Simulation summary

| crystal | space group | method | mass that the first step takes up as Mg [%] |
|---|---|---|---|
| zirconium aluminum oxide (Zr₃AlO) | Pm3̄m | r2SCAN meta-GGA | 1.9 |
| scandium niobium gallium carbide (ScNbGaC) | P6̄m2 | r2SCAN meta-GGA | 2.2 |
| hafnium nickel tin antimonide (Hf₁₀NiSnSb₄) | I422 | r2SCAN meta-GGA | 1.5 |
| intermetallic HoZrPt | P6̄2m | r2SCAN meta-GGA | 5.4 |
| yttrium cobalt telluride (Y₃Co₂Te₂) | P3̄m1 | r²SCAN+rVV10 | 6.0 |
| magnesium zirconium nitride (MgZr₃N) | P3m1 | r2SCAN meta-GGA | 109.1 |
| Ba2LaN2Br | P-3m1 | r²SCAN+rVV10 | 7.0 |